Computed values

Within DFT (r2SCAN), Ti3Ni3Ge2Si [P-62m] is found to have a computed band-gap energy of 0.00 eV.

The (001) surface plane of platinum dibismuthide [Pnnm, #58] (thickness t = 10.4 Å) was studied in SevenNet-l3i5 (machine-learned potential), where its γ_surf equals 0.66 J m-2.

Within r2SCAN+D3(BJ)-ATM, the (110) surface plane of tantalum molybdenum oxide TaMoO4 [I41md, #109] (thickness t = 7.3 Å) is found to have an electron work function of 5.07 eV.

Within MEAM (force field), FeCo4Ni2 intermetallic [R3m, #160] is found to have a cell volume per atom of 11.2 Å3/atom.

Within DFT (r2SCAN), a chlorine substitutional on selenium (3-fold site) in cesium barium cadmium selenide Cs2BaCd2Se4 [C2/m, #12] (1/12 substitution) is found to have a total magnetization of the cell of 1 μB and a largest atomic spin magnetic moment of 0.161 μB.

Within WC, a cobalt substitutional on copper in Ag1 Cu2 P1 Se4 [I-42m, #121] (1/8 substitution) is found to have a computed HOMO-LUMO energy gap ΔEHL of 0.000 eV.

Within DFT-PBEsol, MnFe5Pt2Ni8 intermetallic [P1, #1] is found to have a net magnetic moment μ of 1.38 μB per atom.

Within HSE12s, a neutral N interstitial in RhPtNiAl3 [P4mm] (24-atom cell) is found to have a near-Fermi-level density of states (DOS, window half-width ≈ 0.4 eV) of 0.249 states/eV per atom.

the scandium aluminum niobium oxide Sc2AlNbO7 [Cm, #8] was studied in HSEsol, where its computed band-gap energy equals 5.85 eV.

Within DFT (r2SCAN), Mg1 Pb4 S2 Se3 [P1, #1] (remark: doubtful) is found to have a me* of 0.23 m_0.

A copper substitutional on platinum in calcium platinum oxide CaPt2O4 [P42/mmc, #131] (1/8 substitution) was studied in SevenNet-l3i5 (machine-learned potential), where its substitution energy equals -0.09 eV.

Within PBEsol+D3(BJ), the barium strontium magnesium arsenide BaSr2Mg2As4 [C2/m, #12] is found to have a computed band-gap energy of 0.00 eV.

Within r2SCAN+rVV10, a two-dimensional (2D) nanosheet of S1 Sb2 Se2 [R3m, #160] (layer count 3) (remark: doubtful: the gap is so narrow that the bands may be inverted) is found to have a me* of 0.14 m_0.

Within r2SCAN+D3(BJ), ordered HfS1.4Se0.6 [Cm, #8] is found to have a unit-cell edge length a of 22.41 Å, a lattice parameter b of 3.667 Å, a lattice parameter c of 8.779 Å, a ρ of 6.435 g/cm3, an average nearest-neighbor distance of 2.562 Å and a conventional unit-cell parameter β of 104.4 degrees.

A tellurium substitutional on antimony in Ca3 N1 Sb1 [P63/mmc, #194] (1/6 substitution) was studied in MACE-MPA-0 (machine-learned potential), where its substitution energy equals -0.67 eV.

Sc4B7C [Cmmm] (close pair) was studied in SCAN (remark: doubtful: it includes the strain energy of another functional's geometry), where its defect–defect interaction energy (negative if attractive) equals 0.578 eV.